First-principles data

Q: What does PBEsol on r2SCAN geometries give for Mo migration by the interstitial mechanism in Ti2AlC (P63/mmc) (remark: not checked against measurements)?
A: The migration barrier (within the (001) plane) is 0.78 eV and the solution energy at the highest saddle (against bulk Mo) is 3.06 eV.

Task: estimate the DFT (PBEsol) result for an Al vacancy defect in Zr4Al3 (P6/mmm) (remark: the same calculation in r2SCAN missed its lab check on diffusion in compounds; a lower path may exist).
Answer: migration barrier (along c) 6.29 eV and activation energy of diffusion, formation plus migration (along c, stoichiometric crystal at 300 °C) 8.34 eV

Task: estimate the DFT (PBEsol) result for the aluminum vacancy on the Al/Ni-terminated (211) face of NiAl in the CsCl structure (unreconstructed) (remark: the same calculation in r2SCAN missed its lab check on pure metals' adatoms).
Answer: migration barrier (along [01-1]) 1.18 eV and activation energy of diffusion, formation plus migration (along [01-1], stoichiometric crystal at 300 °C) 1.92 eV

Q: What does RPBE give for the Al vacancy on Al-terminated D023 Al3Zr(103) (ideal cut, lowest-energy termination) (remark: the same calculation in r2SCAN missed its lab check on pure metals' adatoms; this ideal face wouldn't be stable in equilibrium)?
A: The migration barrier (along [010]) is 0.68 eV and the migration barrier (across [010]) is 1.33 eV.

Q: What does DFT (PBEsol) give for diffusion of the pair of substitutional O and a vacancy on N sites along the Σ3 (111)[1-10] symmetric tilt grain boundary in rock-salt TiN (remark: not checked against measurements)?
A: The migration barrier (along [1-10]) is 3.15 eV, the migration barrier (along [11-2]) is 3.15 eV, the migration barrier in the easiest direction minus the bulk's is -0.21 eV and the migration barrier in the easiest direction minus the bulk's, plus the segregation energy is -0.38 eV.

Task: estimate the PBEsol on r2SCAN geometries result for Zr diffusion by exchange with a vacancy in CuAl2 (I4/mcm) (substitutional on the Al site, paired with V_Al) (remark: not checked against measurements; an upper bound; activation energies built on it missed their lab check).
Answer: migration barrier (within the (110) plane) 1.94 eV, upper bound on the migration barrier (in all three dimensions) 3.00 eV and top of the highest hop in which the guest moves (above the lowest guest-vacancy pair) 1.76 eV

Q: What does r2SCAN meta-GGA give for Co diffusion by exchange with a vacancy in NbB2 (P6/mmm) (substitutional on the Nb site, paired with V_Nb) (remark: not checked against measurements; the ideal crystal is unstable in this method; an upper bound; a lower path may be missing; activation energies built on it missed their lab check)?
A: The migration barrier (within the (001) plane) is 4.76 eV, the upper bound on the migration barrier (in all three dimensions) is 6.72 eV and the top of the highest hop in which the guest moves (above the lowest guest-vacancy pair) is 0.97 eV.

Task: estimate the r2SCAN meta-GGA result for Hf migration by the vacancy mechanism in bixbyite In2O3 (Ia-3) (path: the lowest for long-range travel, on In's site, paired with a vacancy of In, charge -2) (remark: not checked against measurements).
Answer: migration barrier 2.97 eV, migration volume (positive if pressure raises the barrier) -2.1 Å³, slope of the migration barrier with tensile biaxial strain in the (001) plane (minimum over orientations) -129 meV/%, slope of the migration barrier with tensile biaxial strain in the (001) plane (maximum over orientations) 138 meV/%, slope of the migration barrier with tensile strain under uniaxial stress along [110] (minimum over orientations) -77 meV/% and slope of the migration barrier with tensile strain under uniaxial stress along [110] (maximum over orientations) 110 meV/%

Task: estimate the RPBE result for Ru divacancy in Ru (P6_3/mmc) (remark: the same calculation in r2SCAN missed its lab check on diffusion in compounds, but not in pure metals).
Answer: migration barrier (in the basal plane) 1.18 eV, activation energy of diffusion, formation plus migration (in the basal plane) 6.29 eV, migration barrier (along c) 1.18 eV and activation energy of diffusion, formation plus migration (along c) 6.29 eV

Q: What does RPBE give for He migration by the interstitial mechanism in W (Im-3m) (path: the lowest for long-range travel)?
A: The migration barrier is 0.06 eV.

Task: estimate the HSE06 hybrid DFT result for interstitial F (F_i) diffusion in polar orthorhombic HfO2 (Pca2_1) (path: the lowest for long-range travel along one line, charge -1) (remark: not checked against measurements).
Answer: migration barrier 0.82 eV, migration volume (positive if pressure raises the barrier) 0.2 Å³, slope of the migration barrier with tensile biaxial strain in the (001) plane 52 meV/% and slope of the migration barrier with tensile strain under uniaxial stress along [100] 23 meV/%

Task: estimate the DFT (PBEsol) result for interstitial F (F_i) diffusion in wurtzite ZnO (P6_3mc) (path: the lowest for long-range travel within one plane, charge -1) (remark: not checked against measurements).
Answer: migration barrier 0.63 eV